{"formula": "Li2IrSi3", "sg": "P63/mmc", "case": "(11-20) surface", "xc": "DFT-r2SCAN", "surface energy γ [J m⁻²]": 1.15}
{"formula": "Cu3TeSe2", "sg": "Imm2", "xc": "DFT-r2SCAN", "bulk modulus K [GPa]": 72}
{"formula": "CoLa2BaS5", "sg": "I4/mcm, no. 140", "xc": "DFT-r2SCAN", "remark": "without scattering by spins", "lattice contribution to the thermal conductivity along a at room temperature (Boltzmann transport, r2SCAN functional) [W/mK]": 1.53, "κph(300 K) parallel to b from the Peierls–Boltzmann equation at the r²SCAN level [W/mK]": 1.53, "lattice thermal conductivity κL in the c direction at room temperature from the phonon BTE with the r2SCAN functional [W/mK]": 1.52, "lattice contribution to the thermal conductivity at room temperature (directional average, single isotope per element, r2SCAN + BTE) [W/mK]": 1.53, "phonon thermal conductivity κph in the direction where it is highest, from the Boltzmann equation with r2SCAN at room temperature [W/mK]": 1.53}
{"formula": "NdYO4", "sg": "Cm, no. 8", "xc": "DFT-r2SCAN", "remark": "4f moments left out", "magnetization M [Bohr magnetons per atom]": 0.00}
{"formula": "MgKCsCl4", "sg": "Pnma, no. 62", "xc": "DFT-r2SCAN", "calculated smallest direct gap [eV]": 5.79}
{"formula": "Sb2O3F3", "sg": "R32", "xc": "r2SCAN, from the optical spectrum", "free-carrier plasma energy [eV]": 3.45}
{"formula": "RaSiO3", "sg": "C2/c", "xc": "DFT-r2SCAN", "phonon thermal conductivity κph in the direction where it is highest, from the Boltzmann equation with r2SCAN at room temperature [W/mK]": 2.86}
{"formula": "BeS3", "sg": "I-43m", "case": "(100) surface", "xc": "DFT-r2SCAN", "remark": "may be polar", "surface energy γ [J m⁻²]": 0.39}
{"formula": "Ir2Sr2O7", "sg": "Fd-3m, no. 227", "xc": "DFT-r2SCAN", "magnetization M [Bohr magnetons per atom]": 0.09}
{"formula": "ZrLu2S5", "sg": "Pnma, no. 62", "xc": "r2SCAN+rVV10", "shear modulus μ [GPa]": 51, "Young's modulus (Y) [GPa]": 129}
{"formula": "Ga2La2PbBaO8", "sg": "P-1, no. 2", "xc": "DFT-r2SCAN", "magnetization M [Bohr magnetons per atom]": 0.00}
{"formula": "V4PbO9", "sg": "P4/n, no. 85", "xc": "r2SCAN+U", "maximum atomic magnetic moment μ_max [μ_B]": 0.70, "magnetic polarization J [T]": 0.00, "magnetic energy difference ΔE = E_other − EFM (lowest-energy other order) [meV per magnetic atom]": -2}
{"formula": "GaTh4LaAs4", "sg": "I4/m, no. 87", "case": "spin-orbit: if heavy", "xc": "the Boltzmann equation for a metal (r2SCAN, scaled by Ziman's formula, with PBEsol's spin-orbit correction)", "r2SCAN Ziman electron-phonon resistivity at 77 K, SOC-corrected where applicable [μΩ-cm]": 6.19}
{"formula": "Ba2ZnMoO6", "sg": "Fm-3m", "case": "temperature: 300", "xc": "r2SCAN+U", "lattice thermal conductivity along the c axis at room temperature (BTE, r2SCAN+U) [W/mK]": 4.29}
{"formula": "FeSn2SbO8", "sg": "Immm", "xc": "Boltzmann equation in the hybrid HSE06", "remark": "without scattering by spins", "HSE06 Boltzmann-transport lattice thermal conductivity anisotropy (highest/lowest direction) at room temperature": 1.22, "LTC in the most thermally resistive direction at room temperature from the phonon Boltzmann equation at the HSE06 level [W/mK]": 25.96, "κl,avg (HSE06, T = 300 K) [W/mK]": 28.1}
{"formula": "ordered Hf0.5Ti2.5B2N2", "sg": "R-3m, no. 166", "xc": "DFT-r2SCAN", "shear modulus μ [GPa]": 214, "Young's modulus (Y) [GPa]": 509}
{"formula": "alpha-MoTe2", "xc": "perturbation theory (r2SCAN)", "AMSET input high-frequency relative permittivity": 15.4}
{"formula": "CaHf3S6", "sg": "I41/amd", "xc": "r2SCAN+rVV10, for the best-conducting or the mean polarisation", "remark": "above a zero of ε1 at 1.50 eV that is too damped to count", "lowest plasmon energy for the most conductive or the average polarisation [eV]": 19.63}
{"formula": "ScGeSi", "sg": "Cmcm", "xc": "DFT-r2SCAN", "calculated band gap Eg [eV]": 0.00}
{"formula": "Sc2O2Te", "sg": "P21/m, no. 11", "xc": "DFT-r2SCAN", "bulk modulus K [GPa]": 101}
{"formula": "OsRe2", "sg": "P63/mmc, no. 194", "xc": "Meep, on r2SCAN+rVV10", "wire-grid polarizer extinction ratio at 365 nm [dB]": 41.1, "wire-grid transmission for the passed polarisation at 365 nm [%]": 65}
{"formula": "PbIn3Ni4TiZr3Li3", "sg": "Cm, no. 8", "case": "temperature: 300, bands: hse06, carriers: holes, doping: 19", "xc": "strained cells' levels (r2SCAN, without spin-orbit coupling)", "hole deformation potential Ξh [eV]": 1.8}
{"formula": "ilmenite-type MnGeO3", "xc": "HSE06 with independent particles, at long wavelengths", "long-wavelength birefringence in the independent-particle approximation with HSE06 bands": 0.019, "n(0) (HSE06, IPA)": 1.90, "experiment": "MnGeO3 (orthopyroxene (enstatite type), Pbca): refractive index 1.826 (single crystal, at 589 nm, least principal value)"}
{"formula": "InY2N(021) surface", "sg": "Cmcm, no. 63", "xc": "DFT-r2SCAN", "surface energy γ [J m⁻²]": 1.22}